With r2SCAN+U+rVV10, we obtain for KFeSiO4 (Pna2_1) a maximum atomic magnetic moment μ_max of 3.79 μ_B, a μ_0M of 0.00 T and an energy change from FM to the most stable non-FM ordering of -8 meV per magnetic atom.
Calculations on the (11-20) surface of Ca2Cu3Zn8Al6 (R-3m) with r²SCAN yield a surface formation energy of 1.10 J/m².
With Meep, on r2SCAN+U with the gap of HSE06, we obtain for NaCoRh2O5 (Cmcm) a wire grid polarizer contrast ratio at 365 nm of 14.3 dB and a wire grid polarizer transmission (365 nm) of 75 %.
With r²SCAN, we obtain for LiSrYH4F2 (I4mm) a minimum VB1–VB2 splitting over states near the VBM of 1.44 eV, a smallest principal effective mass of holes of 1.25 m₀, a highest hole effective mass in any crystal direction of 1.66 m₀, an absolute VBM offset between spin channels of 0.00 eV and a vertical energy spacing from the valence band edge to the next band below of 1.60 eV.
With r2SCANh, we obtain for Bi2Ti3O9 (C2/c) a mean atomic volume of 12.4 Å^3/atom.
With r²SCAN, we obtain for ErPt2 Laves phase a G of 82 GPa and a Young's modulus of 214 GPa.
With r²SCAN, we obtain for Fe8Os8Al28Si3 (iron osmium aluminum silicide) (P2) a calculated density of 7.46 g/cc, a formation energy with respect to competing phases of 72 meV per atom, an E_coh of 5.00 eV/atom and a DOS(E_F) of 0.03 per eV per atom.
With r²SCAN, we obtain for MgSc3CrZr3N8 (R-3m) a product of bulk resistivity and electron mean free path of 19.6 10⁻¹⁶ Ω m², a best-axis ρλ product of 19.3 10⁻¹⁶ Ω m², a resistivity × electron MFP, worst axis of 19.7 10⁻¹⁶ Ω m² and a spin polarization of the current (negative for minority spin) of 0.00 %.
With r2SCAN+rVV10, we obtain for CuCdBS3 (Cc) a calculated density of 4.49 g/cc, a formation energy with respect to competing phases of 71 meV per atom and an E_coh of 3.98 eV/atom.
With Boltzmann equation in the hybrid HSE06, we obtain for arsenopyrite-type IrN2 an off-diagonal share of the phonon thermal conductivity at room temperature calculated with HSE06 of 0.00 %, a lattice thermal conductivity anisotropy ratio κ_max/κ_min at room temperature (BTE, HSE06) of 1.22, a HSE06-BTE phonon thermal conductivity at room temperature, minimised over all directions of 163.54 W/m-K, a mean fractional phonon linewidth ⟨Γ/ω⟩ at room temperature from HSE06 of 0.2 % and an average κ_L at room temperature (HSE06, BTE) of 180.65 W/m-K.
With linear response in r2SCAN, we obtain for TiV4C4 (titanium vanadium carbide) (C2/m) (spin-orbit: if heavy) a r2SCAN electron-phonon coupling constant λ including any spin-orbit correction of 0.30.
Calculations on Er2Mo2O7 (P21) with r2SCAN+U, quasi-harmonic to first order yield a directionally averaged coefficient of linear thermal expansion α_L at room temperature from r2SCAN+U of 5.8 10⁻⁶/K, an average linear CTE (300–1000 K, r2SCAN+U) of 6.9 10⁻⁶/K, a mean Grüneisen coefficient at room temperature using Hubbard-corrected r2SCAN of 0.99 and a product of volumetric thermal expansion coefficient and isothermal bulk modulus at room temperature (r2SCAN+U) of 2.61 MPa/K.